Relaxed structures from a DFT study of the gas-phase protolysis Pt(CH3)CpI2 + HI → PtCpI3 + CH4

They can include metastable forms and fragments. Learned potentials proposed many of the starting structures.

A free molecule (5 C, 5 H, 3 I and 1 Pt atoms, singlet), relaxed in ωB97X-D3(BJ):
14
pbc="F F F"
Pt -0.224 0.764 0.625
C 0.353 -1.396 0.415
H 0.484 -2.026 1.294
C -0.887 -1.163 -0.27
H -1.847 -1.624 -0.04
C -0.621 -0.242 -1.341
H -1.361 0.157 -2.035
C 0.75 0.131 -1.283
H 1.252 0.842 -1.938
C 1.359 -0.587 -0.185
H 2.399 -0.513 0.129
I 1.294 2.809 1.057
I -2.281 2.307 0.418
I -0.672 0.54 3.154
